{"formula": "In4NPAs2", "sg": "Pm, No. 6", "case": "Sb(P), 1 in every 4 substituted", "xc": "PBEsol", "substitution energy [eV]": 0.8}
{"formula": "NbPtCu4", "sg": "F-43m, No. 216", "case": "Au(Cu), 1 in every 16 substituted", "xc": "HSE06", "substitution energy [eV]": 0.5}
{"formula": "ScCu4In", "sg": "F-43m, No. 216", "case": "Zn(Cu), 1 in every 16 substituted", "xc": "r2SCAN", "substitution energy [eV]": 0.2}
{"formula": "Cu3Au-type PtCu3", "case": "Nb(Pt), 1 in every 8 substituted", "xc": "r2SCAN+rVV10", "substitution energy [eV]": 1.5}
{"formula": "HfNi2Si2", "sg": "I4/mmm", "case": "Ag substituting for Ni, 1 in 10", "xc": "PBEsol", "substitution energy [eV]": 2.1}
{"formula": "SrAgSi", "sg": "P63/mmc, No. 194", "case": "Ba(Sr), 1 in every 8 substituted", "xc": "r2SCAN+SOC", "remark": "doubtful: it includes the strain energy of another functional's geometry", "substitution energy [eV]": 0.1}
{"formula": "Fe3Ge", "sg": "Pm-3m, No. 221", "case": "Ta(Ge), 1 in every 8 substituted", "xc": "PET-OMat-S (machine-learned potential)", "substitution energy [eV]": 0.6}
{"formula": "Ta2CrRu", "sg": "Fm-3m, No. 225", "case": "Cu(Ru), 1 in every 8 substituted", "xc": "r2SCAN+rVV10", "substitution energy [eV]": 1.6}
{"formula": "Cd4Zn4S7Te", "sg": "Pm, No. 6", "case": "Al(Zn) (site 1 of 4), 1 in every 8 substituted", "xc": "HSE06", "remark": "doubtful: it includes the strain energy of another functional's geometry", "substitution energy [eV]": 0.8}
{"formula": "BaZn2GeSi", "sg": "I4mm, No. 107", "case": "Sr(Ba), 1 in every 5 substituted", "xc": "PBEsol", "substitution energy [eV]": 0.1}
{"formula": "NbGaF6", "sg": "P312, No. 149", "case": "Mo(Nb), 1 in every 6 substituted", "xc": "PBEsol", "substitution energy [eV]": 4.0}
{"formula": "In3Ga2Al3P8", "sg": "Cm, No. 8", "case": "Tl(In) (site 2 of 3), 1 in every 6 substituted", "xc": "PET-OMat-S+D3(BJ) (machine-learned potential)", "substitution energy [eV]": 1.0}
{"formula": "Ba2LaIrO6", "sg": "R-3, No. 148", "case": "N(O), 1 in every 18 substituted", "xc": "r2SCAN+rVV10", "remark": "doubtful: it includes the strain energy of another functional's geometry", "substitution energy [eV]": 3.8}
{"formula": "PdPtSb2", "sg": "P-3m1, No. 164", "case": "Si(Sb), 1 in every 18 substituted", "xc": "WC", "remark": "doubtful: it includes the strain energy of another functional's geometry", "substitution energy [eV]": -0.6}
{"formula": "Mo2GaC MAX phase", "sg": "P63/mmc", "case": "Sb substituting for Mo, 1 in 16", "xc": "r2SCAN+SOC", "remark": "doubtful: it includes the strain energy of another functional's geometry", "substitution energy [eV]": 4.1}
{"formula": "Sc4PtCu2Ga", "sg": "R-3m, No. 166", "case": "Y(Sc) (14-fold site), 1 in every 16 substituted", "xc": "PET-OMAD-S (machine-learned potential)", "substitution energy [eV]": 0.2}
{"formula": "molybdenum monoboride (MoB)", "sg": "C2/c, No. 15", "case": "Ru(Mo), 1 in every 14 substituted", "xc": "AM05", "remark": "doubtful: it includes the strain energy of another functional's geometry", "substitution energy [eV]": 0.9}
{"formula": "Y2S2Se", "sg": "Immm, No. 71", "case": "As(S), 1 in every 14 substituted", "xc": "r2SCAN", "substitution energy [eV]": 3.4}
{"formula": "Sr5As3H", "sg": "P63/mcm", "case": "P substituting for As, 1 in 12", "xc": "HSE06", "remark": "doubtful: it includes the strain energy of another functional's geometry", "substitution energy [eV]": 0.3}
{"formula": "stannite-type Cu2HgSiTe4", "case": "Ga(Cu), 1 in every 8 substituted", "xc": "r2SCAN", "remark": "doubtful", "substitution energy [eV]": 1.2}
{"formula": "Nb3WAl2C2", "sg": "P3m1, No. 156", "case": "B(C) (next to 6 Nb), 1 in every 8 substituted", "xc": "r2SCAN+SOC", "remark": "doubtful: it includes the strain energy of another functional's geometry", "substitution energy [eV]": 0.4}
{"formula": "YSc2N3", "sg": "P-3m1, No. 164", "case": "Al(Sc), 1 in every 8 substituted", "xc": "PBEsol", "substitution energy [eV]": 2.5}
{"formula": "HfZrBiSb", "sg": "P-3m1, No. 164", "case": "Ge(Sb) (next to 6 Zr), 1 in every 8 substituted", "xc": "LDA+SOC", "substitution energy [eV]": -0.7}
{"formula": "Ag2FeGeSe4", "sg": "Pm", "case": "Sb substituting for Ge, 1 in 4", "xc": "r2SCAN", "substitution energy [eV]": 0.8}